monoclinic CdCu2S2SiTe2 (C2) | DFT-r2SCAN | average volume per atom 23.2 A^3/atom